DFT results

Within DFT-r2SCAN, Ni5CoS8 (R-3m) is found to have a magnetization M of 0.00 Bohr magnetons per atom.
Within r2SCAN+rVV10, CuZn2GaS4 (I-42m) is found to have a magnetization M of 0.00 Bohr magnetons per atom.
Within DFT-r2SCAN, rhombohedral ordered SiTe0.5Se0.5 (R-3m) is found to have a magnetization M of 0.00 Bohr magnetons per atom.
B1 CaO was studied in DFT-HSE06, where its magnetization M equals 0.00 Bohr magnetons per atom.
cubic gadolinium cadmium selenide (Gd2CdSe4) (Fd-3m) was studied in r2SCAN+rVV10, where its magnetization M equals 0.00 Bohr magnetons per atom.
trigonal lanthanum platinum germanide (La2PtGe3) (P-3m1) was studied in DFT-r2SCAN, where its magnetization M equals 0.00 Bohr magnetons per atom.
Within r2SCAN+rVV10, monoclinic strontium bismuth molybdenum oxide (SrBi2Mo4O16) (C2/c) is found to have a magnetization M of 0.00 Bohr magnetons per atom.
Within DFT-r2SCAN, LiPrSb (P4/nmm) (remark: 4f moments left out) is found to have a magnetization M of 0.00 Bohr magnetons per atom.
Within DFT-r2SCAN, tetragonal cerium iron boride (CeFe4B4) (P4_2/n) is found to have a magnetization M of 0.00 Bohr magnetons per atom.
Sr2NiCu (P63/mmc) was studied in r2SCAN+rVV10, where its magnetization M equals 0.00 Bohr magnetons per atom.
Within r2SCAN+rVV10, monoclinic cesium barium oxide (Cs2Ba2O3) (P2_1/c) is found to have a magnetization M of 0.00 Bohr magnetons per atom.
orthorhombic thorium nickel silicide (ThNiSi3) (Cmmm) was studied in DFT-r2SCAN, where its magnetization M equals 0.00 Bohr magnetons per atom.
Within DFT-r2SCAN, tetragonal Ba-Sr-Mg compound Ba4Sr3Mg (P4/mmm) (remark: the magnetic order is undecided) is found to have a magnetization M of 0.03 Bohr magnetons per atom.
tetragonal yttrium cobalt germanide (YCo2Ge2) (I4/mmm) was studied in DFT-r2SCAN, where its magnetization M equals 0.00 Bohr magnetons per atom.
alacranite (As8S9) was studied in r2SCAN+rVV10, where its magnetization M equals 0.00 Bohr magnetons per atom.
Sc2Au2Sn (P4/mbm) was studied in DFT-r2SCAN, where its magnetization M equals 0.00 Bohr magnetons per atom.
Within r2SCAN+rVV10, rhombohedral potassium barium iodide (KBaI3) (R3c) is found to have a magnetization M of 0.00 Bohr magnetons per atom.
Rb4As2S5 (Cc) was studied in r2SCANh, where its magnetization M equals 0.00 Bohr magnetons per atom.
monoclinic InTeS (Pc) was studied in r2SCAN+rVV10, where its magnetization M equals 0.00 Bohr magnetons per atom.
Within DFT-r2SCAN, BaPd5 (P6/mmm) is found to have a magnetization M of 0.00 Bohr magnetons per atom.
Within DFT-r2SCAN, tetragonal NaClF4 (I4/mcm) is found to have a magnetization M of 0.00 Bohr magnetons per atom.
Within DFT-r2SCAN, Be4SbO7 (F-43m) is found to have a magnetization M of 0.08 Bohr magnetons per atom.
orthorhombic nickel iridium silicide (NiIrSi) (Pnma) was studied in DFT-PBEsol, where its magnetization M equals 0.00 Bohr magnetons per atom.
Within DFT-r2SCAN, CaF2-type NiSi2 is found to have a magnetization M of 0.00 Bohr magnetons per atom.
orthorhombic Fe-Co compound Fe3Co5 (Cmmm) was studied in OFR2, where its magnetization M equals 2.13 Bohr magnetons per atom.
TlDySe2 (R-3m) was studied in DFT-HSE06 (remark: 4f moments left out), where its magnetization M equals 0.00 Bohr magnetons per atom.
Within DFT-r2SCAN, antiperovskite Li3OBr (Pm-3m) is found to have a magnetization M of 0.00 Bohr magnetons per atom.
Within DFT-r2SCAN, orthorhombic zirconium nickel oxide (Zr3NiO) (Cmcm) is found to have a magnetization M of 0.00 Bohr magnetons per atom.
rhombohedral tin oxide (Sn2O3) (R-3) was studied in DFT-HSE06, where its magnetization M equals 0.00 Bohr magnetons per atom.
InAlSb2 (I-42d) was studied in r2SCAN+rVV10, where its magnetization M equals 0.00 Bohr magnetons per atom.
Within r2SCAN+rVV10, YNi2In (Pmma) is found to have a magnetization M of 0.00 Bohr magnetons per atom.
Within r2SCAN+U+rVV10, CuFeO3 (R-3) is found to have a magnetization M of 0.60 Bohr magnetons per atom.